vdW-DF3-opt1 run on CsMg₄P₃ (space group P4/mmm) finished: average volume per atom = 25 Å^3/atom